Computed values

| Compound | Space group | Case | Method | Remark | Result |
|---|---|---|---|---|---|
| Ta5W4Al | P4/mmm, tetragonal | (110)-oriented surface, 6.9 Å film | PBEsol | - | work function 4.9 eV |
| Ni2AgAl3 | P4/mmm, tetragonal | neutral N_i, 24-atom cell | PBEsol | - | N(E) within ~0.4 eV of EF 0.373 states/eV per atom |
| Hf2PdSi2 | Immm, orthorhombic | (100)-oriented surface, 5.7 Å film | HSE06 | - | work function 4.0 eV |
| Rh3Co4 | R3m, rhombohedral | - | r2SCAN | - | theoretical bandgap energy 0.0 eV |
| Ca3Pd2In3Ge | P-62m | (10-10) surface, 13.1 Å film | r2SCAN | - | work function 3.1 eV |
| PtAg2Cu3 | Pmmm, orthorhombic | Li_Ag, 1 in 12 | PBEsol | - | substitution energy E_sub -0.8 eV |
| RhBr3 | C2/m, monoclinic | ultrathin sheet, 4 layers | LDA | - | E_vac − E_CBM 4.9 eV |
| MgSnCoF6 | P312, trigonal | (11-20)-oriented surface, 5.3 Å film | HISS | doubtful: it includes the strain energy of another functional's geometry | surface formation energy 0.3 J/m² |
| ZrTe | - | Se substituting for Te in a sheet, 1 in 18 | r2SCAN | doubtful | substitution energy E_sub -0.8 eV |
| In4GaAs3Sb2 | Cm | neutral In vacancy (site 1 of 4), 30-atom cell, from the pure elements | optPBE-vdW | doubtful: it includes the strain energy of another functional's geometry | defect formation enthalpy ΔHf 1.7 eV |
| Ni4ZnAl3 | P4/mmm, tetragonal | (110)-oriented surface, 10.1 Å film | AM05 | doubtful: it includes the strain energy of another functional's geometry | surface formation energy 2.1 J/m² |
| AlInB8P6Sb4 | Pm | - | vdW-DF3-opt2 | doubtful: it includes the strain energy of another functional's geometry | excess enthalpy over a mechanical mixture of R3m InB4P3Sb2 and R3m AlB4P3Sb2 -2.186 meV atom⁻¹ |
| CdMg2ZnS4 | C2 | - | r2SCAN | - | V/N 22 Å3/atom |
| SrTaIr | P4/nmm, tetragonal | - | vdW-DF-cx | - | N(E) within ~0.4 eV of EF 0.752 states/eV per atom |
| Ca2PtPd | Fm-3m, cubic | (110)-oriented surface, 7.3 Å film | optB88-vdW | - | work function 3.5 eV |
| PtZn3 | - | (100) film, about 8 Å thick | TM | - | theoretical bandgap energy 0.0 eV |
| CaWO4 | I41/a | (101) surface, 14.2 Å film | PBEsol | - | surface formation energy 0.6 J/m² |
| K2HSBr | P2_1/m, monoclinic | (010)-oriented surface, 14.4 Å film | HSE12s | - | theoretical bandgap energy 4.1 eV |
| CuAl2-type Ta2Ni | - | - | optB86b-vdW | - | N(E) within ~0.4 eV of EF 0.941 states/eV per atom |
| Zr2TaTe6 | C2/m | - | r²SCAN+D3(BJ) | - | crystal density 6.901 g/cm^3; average nearest-neighbor distance ⟨dNN⟩ 2.846 angstrom; a 17.85 angstrom; b 3.862 angstrom; unit-cell edge length c 8.320 angstrom; β (conventional cell) 108.7 deg |
| CaCuO2 | Cmmm, orthorhombic | (110)-oriented surface, 8.1 Å film | HISS | doubtful: it includes the strain energy of another functional's geometry | surface formation energy 1.4 J/m² |
| CaRhSn2 | Cmcm, orthorhombic | (001)-oriented surface, 14.9 Å film | LDA | - | theoretical bandgap energy 0.0 eV |
| K2HF | R-3m, rhombohedral | (10-10)-oriented surface, 6.7 Å film | WC | - | theoretical bandgap energy 1.3 eV |
| A15 Nb3Ge | Pm-3n, cubic | Pt_Ge, 1 in 8 | MGGAC | - | N(E) within ~0.4 eV of EF 0.957 states/eV per atom |
| Ni2GeO4 | Fd-3m | Se substituting for Ni, 12.5% Se | r2SCAN | - | total magnetic moment per cell 14 μB; highest spin magnetic moment among all atomic sites 1.688 μB |
| Ir | - | (0001)-oriented film, about 13 Å thick | HISS+SOC | - | N(E) within ~0.2 eV of EF 0.738 states/eV per atom |
| Ti6Pb2O | P-3m1, trigonal | Mn_Pb, 1 in 6 | r2SCAN | - | substitution energy E_sub 0.5 eV |
| MoOBr4 | P1, triclinic | - | rev-vdW-DF2 | - | V/N 26 Å3/atom |
| WRuGe2 | Fm-3m | (110) surface, 4.3 Å film | HSEsol+SOC | doubtful | N(E) within ~0.2 eV of EF 0.405 states/eV per atom |
| MgSnO2 | Aem2, orthorhombic | - | rVV10 | - | a 10.20 angstrom; b 4.497 angstrom; unit-cell edge length c 5.039 angstrom |
| BaRh6Si4 | P-6m2, hexagonal | - | HSE06 | - | N(E) within ~0.4 eV of EF 0.255 states/eV per atom; G_Hill 85.32 GPa; modulus of elasticity (Hill average) 223.2 GPa; elastic stiffness constant C11 296.9 GPa; elastic stiffness constant C12 116.0 GPa; elastic stiffness constant C13 158.9 GPa |
| trirutile-type Li2GeF6 | - | (100)-oriented surface, 9.2 Å film | HISS | - | E_vac − E_CBM 3.6 eV |